| Crystal | Symmetry | Case | Functional | Remark | Result |
|---|---|---|---|---|---|
| RhAl | Pm-3m | Cd on Rh's site, rich limits set by the pure elements or spontaneous vacancies, ignoring other compounds | PBEsol on r2SCAN geometries | not checked against measurements; may not be converged with the cell's size | solution energy of Cd under Rh-rich conditions, relative to bulk Cd 3.66 eV; solution energy of Cd under Al-rich conditions, relative to bulk Cd 1.73 eV |
| a-In–Ga–Zn–O with cation ratio In:Ga:Zn = 1:4:1 | - | Ga atom (neighbours O at 1.83, 1.89 and 1.94 Å; H at 1.52 Å; nearest metal Ga at 3.11 Å; 1.52 Å from the defect) at an O vacancy holding one H (charge -1; as H on metal; the missing O was bonded to 1 In and 2 Ga; nearest metals In at 1.7 Å, Ga at 1.9 Å, Ga at 1.9 Å, Ga at 3.2 Å and Ga at 3.6 Å) | LAK ΔSCF on r2SCAN geometries | not checked against measurements; a learned potential made the glass; metals trap two of the electrons, and in HSE06 such forms are almost never as stable as charge +1; without the cell's charged background, about 0.2 eV higher per unit of positive charge | Ga 2p BE shift vs. mean Ga BE of the defect-free film -0.40 eV |
| hexagonal Be1 O1 | #186 | wurtzite, (10-10)[-12-10] shear, all other stress components relaxed | GGA-PBEsol | - | Cauchy shear stress τ under 1.4% shear deformation 2.16 GPa; Cauchy shear stress τ under 3.5% shear deformation 5.37 GPa; Cauchy shear stress τ under 7% shear deformation 10.5 GPa; Cauchy shear stress τ under 10.5% shear deformation 15.1 GPa; Cauchy shear stress τ under 14% shear deformation 19.1 GPa; Cauchy shear stress τ under 17.5% shear deformation 22.3 GPa |
| CH<sub>3</sub>CH<sub>2</sub>I* → CH<sub>3</sub>CHI* + H* step on ruthenium(0001) carrying 1.9 preadsorbed 1,3-cyclohexadiene (chd) molecules per nm² | - | 1.59 nm² cell, chd: 1,3-cyclohexadiene | rev-vdW-DF2 | this method missed its lab check on clean surfaces' barriers; an adsorbed state may be short-lived; only an estimate, as no saddle converged; further bonds break past the saddle; the top lies below the separated reactants or products | E<sub>TS</sub> − E(separately adsorbed products) -0.86 eV |
| 4H-SiC | - | P atom occupying a C lattice site complexed with a vanadium atom occupying a Si lattice site, 4H polytype, charge 0, spin 1, on the quasi-cubic site of C and the quasi-cubic site of Si, about C3v symmetry, nucleus: Si with 3 C at 1.86 to 1.88 Å and 1 P at 2.15 Å, 3.72 Å from the atom with the most spin, mean of 3 alike | HSE | the isotropic part lacks core polarization | isotropic hyperfine interaction with the ²⁹Si nucleus -9.19 MHz; A<sub>dip</sub>(²⁹Si) (A∥ = A<sub>iso</sub> + 2A_dip) -0.97 MHz |
| Si-I | - | Bi at a substitutional site complexed with Zn at a substitutional site (Bi<sub>Si</sub>–Zn<sub>Si</sub>), charge 0, spin 1/2, about Cs symmetry, nucleus: Si with 3 Si at 2.33 to 2.34 Å and 1 Zn at 2.44 Å, with the most spin | DD-PBE0 on HSE06 geometries | probably depends on the cell's size | spin density integrated over the atom's Voronoi cell 0.189 electrons |
| wurtzite GaN with Ca on 4.17% of the cation sites and Ge on 4.17% of the cation sites | - | stress-free, one quasi-random Ga44Ca2Ge2N48 cell, single domain | r²SCAN | not checked against measurements | stress-form piezoelectric constant (e33) 0.75 C/m²; stress-form piezoelectric constant (e31) -0.40 C/m²; stress-form piezoelectric constant (e15) -0.30 C/m²; e31,f -0.60 C/m² |
| beta-Ga<sub>2</sub>O<sub>3</sub> | - | Ca atom occupying a Ga lattice site complexed with a vacant O site (Ca<sub>Ga</sub>–Va<sub>O</sub>), mean bond lengths 1.84 Å to the 4 O neighbours of the Ga site and 1.91 Å to the 3 Ga neighbours of the O site, net magnetization 2 μB at charge +3 and 1 μB at charge +2 | HISS | - | offset ΔQ of the potential energy curve minima for charge states +3 and +2 3.03 amu^½ Å; ΔR<sub>max</sub> between charge states +3 and +2 0.25 Å |